Simulation summary

## amorphous In-Ga-Zn oxide (In:Ga:Zn = 1:1:2), O atom (bonded to 1 In and 2 Ga; 2.79 Å from the defect) at an O vacancy holding one H (charge +1; as H on metal; the missing O was bonded to 1 Ga and 2 Zn; nearest metals Ga at 1.8 Å, Zn at 2.0 Å, Zn at 2.5 Å, Zn at 3.5 Å and Zn at 3.7 Å)
HSE06 on r2SCAN geometries results
remark: such values missed their lab check; a learned potential made the glass
nuclear quadrupole coupling constant C_Q of ¹⁷O: 6.16 MHz

## low-density non-crystalline InGaZnO4 (mass density 5.24 g/cm³), O atom (neighbours Ga at 1.87 Å (which has 4 O), In at 2.02 Å (4 O), Zn at 2.17 Å (4 O); 1.84 Å from the defect) at an O vacancy (charge +2; the missing O was bonded to 1 In, 2 Ga and 1 Zn; nearest metals Ga at 1.9 Å, Ga at 2.0 Å, Zn at 2.1 Å, In at 2.5 Å and Zn at 3.7 Å), broadening of 1 eV, energy axis shifted so the ZnO peak matches experiment
r2SCAN with half a core hole results
remark: such values missed their lab check; a learned potential made the glass; includes a lasting rearrangement of the glass
O K-edge absorption threshold (taken at a cross-section of 0.25 Mb): 530.61 eV
spectral centroid Ec of the oxygen K-edge absorption in the range 528 to 548 eV: 538.53 eV
1st peak energy in O K-XANES (of 3 peaks): 532.9 eV
O K-edge absorption peak energy (2nd of 3 peaks): 535.9 eV
energy position of peak 3 of 3 in the O K-edge absorption spectrum: 537.3 eV

## gas-phase dissociation SiCpMe3 → SiMe3 + Cp
ωB97M-V//ωB97X-D3(BJ) results
remark: not checked against measurements
energy required to break the bond at T = 0 K: 3.30 eV

## tetragonal rutile SnO2, hafnium atom occupying a tin lattice site, neutral charge state
r²SCAN results
nearest-neighbor Hf–O distance (6 O atoms): 2.07 Å
stretching force constant between hafnium and each of its 6 nearest oxygen atoms: 6.3 eV/Å²

## non-crystalline In–Ga–Zn oxide with [In]:[Ga]:[Zn] = 2:2:1, O atom (bonded to 2 In and 2 Ga; 3.56 Å from the defect) at interstitial H (charge -1; as H on metal; nearest metals Zn at 1.6 Å, In at 2.3 Å, In at 2.6 Å, Ga at 3.4 Å and In at 3.6 Å)
HSE06 on r2SCAN geometries results
remark: such values missed their lab check; a learned potential made the glass; usually not the lowest form at this charge; the sign means little, as η is near 1
nuclear quadrupole coupling constant C_Q of ¹⁷O: -2.70 MHz

## gaseous Ni(OMe)2⁺, quartet, cation of: dimethoxonickel
r2SCAN-D4//ωB97X-D3(BJ) results
remark: the doublet is spin-contaminated, so the true gap may differ much; a ground state's spin is unsure
doublet–quartet electronic energy gap (ED − EQ): 0.22 eV

## adsorbate-free Ru(0001), C atom (in C14H17Ru; bonded to 2 H and 2 C; one of 2 alike) of the adsorbed product of the step Ru(EtCp)2 → C14H17Ru* + H* (Ru(EtCp)2 dissociates at a C-H bond of an ethyl's CH3), surface concentration Γ = 0.99 nm⁻²
r2SCAN on r2SCAN+rVV10 geometries results
remark: the product may have lower forms
atoms-in-molecules (AIM) charge on C in the ground state: 0.05 e
max–min spread in initial-state C 1s chemical shifts among like atoms: 0.14 eV

## non-crystalline In–Ga–Zn oxide with [In]:[Ga]:[Zn] = 5:1:6, In atom (neighbours O at 2.08, 2.13, 2.16 and 2.20 Å; H at 1.85 Å; nearest metal Zn at 2.81 Å; 1.85 Å from the defect) at interstitial H (charge -1; as H on metal; nearest metals In at 1.9 Å, Zn at 1.9 Å, Zn at 3.0 Å, In at 3.1 Å and In at 3.3 Å)
r2SCAN ΔSCF results
remark: not checked against measurements; a learned potential made the glass; usually not the lowest form at this charge; without the cell's charged background, about 0.2 eV higher per unit of positive charge
In 3d core-level binding energy shift relative to the In average in the defect-free film: -0.19 eV